Calculated properties

- free pair of neutral iron and osmium atoms, lowest-energy state found, μ > 0 for Os(δ+) polarity: scalar-relativistic r²SCAN dipole moment function μ(R) at R = 0.7 Å -0.49 D, dipole moment function μ(R) at R = 0.8 Å -0.48 D, dipole moment function μ(R) at R = 0.9 Å -0.46 D, dipole moment function μ(R) at R = 1 Å -0.36 D, dipole moment function μ(R) at R = 1.1 Å -0.30 D, dipole moment function μ(R) at R = 1.2 Å -0.23 D
- O vacancy near the interface between amorphous Al₂O₃ and bixbyite In₂O₃(001), Al₂O₃ on top, interface 1, depth 5.2 Å into a-Al₂O₃, 3 aluminum neighbors: HISS (remark: one site in one model; shallow levels aren't counted; the defect moves or rebonds away from this site; a nearby site is lower; a lower state of another sort isn't counted; a lower structure may be missing) net charge of the most stable defect state at EF − EV = 0 in bixbyite In₂O₃ 2 e, q_stable (EF = E_CBM of bixbyite In₂O₃) 1 e
- Mn/1T-ZrS₂ monolayer with one upper-face S monovacancy (one Mn atom, no substrate), adsorption site on approach from below: r²SCAN+rVV10 (remark: the spin state depends on the k-mesh) Mn magnetic moment (Hirshfeld) 3.31 μB, total spin magnetic moment 1 μB
- a-InGaO (In:Ga = 1:1), Ga atom (bonded to 5 O; 3.80 Å from the defect) at interstitial H (charge -1; as H on metal; nearest metals In at 1.8 Å, Ga at 2.1 Å, In at 2.3 Å, Ga at 3.3 Å and In at 3.4 Å): LAK on r²SCAN geometries (remark: such values missed their lab check; a learned potential made the glass; usually not the lowest form at this charge) C_Q(⁷¹Ga) 11.3 MHz
- gas-phase reaction TaF4(OtBu) → TaF4 + OtBu: ωB97M(2)//PBE0-D3(BJ) (remark: not checked against measurements) ΔH_diss(298 K) of the bond 466.5 kJ mol⁻¹
- gas-phase ion-pair formation e⁻ + GaH2Et → GaHEt⁺ + H⁻ + e⁻: PBE0-D3(BJ)//ωB97X-D3(BJ) (remark: not checked against measurements) thermodynamic threshold (T = 0 K) 9.00 eV
- a free-standing (111) film of 5 cation layers cut from monoclinic (P21/c) Hf0.5Zr0.5O2, Hf and Zr in alternate planes, with 6 H2O taken up on each face per 49 Å² cell: r²SCAN on r²SCAN+rVV10 geometries (remark: not checked against measurements; some molecules are loosely bound and turn easily; sensitive to the arrangement of H) vacuum-level difference ΔE_vac between the two sides (absolute value) 0.04 eV
- gaseous CH2tBu⁻, singlet, anion of: neopentyl radical: ωB97X-D3(BJ) net charge on the CH₂ group from Hirshfeld population analysis -0.61 e, Hirshfeld charge on the C atom not bonded to H -0.11 e, min. signed Hirshfeld charge on one CH₃ unit -0.11 e, highest net charge on an individual CH₃ group from Hirshfeld population analysis -0.09 e